At the DFT (r2SCAN) level, L12 LaSn$_3$ (Pm$\bar{3}$m) shows an energy of formation of -0.6 eV/atom. In the lab, it shows a formation enthalpy of -60.25 kcal/mol (AuCu3 type, 298 K, DTA).
According to DFT (PBEsol), rhombohedral MgAg$_4$Cd$_3$ (R$\bar{3}$m) has an energy of formation of -0.1 eV/atom.
According to DFT (r2SCAN), Rb2YbBeI6 (Cmc21) has an energy of formation of -1.4 eV/atom.
At the DFT (r2SCAN) level, CrB-type ThRh shows an energy of formation of -1.0 eV/atom. Experimentally, ThRh (Cmcm) has a formation enthalpy of -232.6 kJ/mol (orthorhombic, 298 K).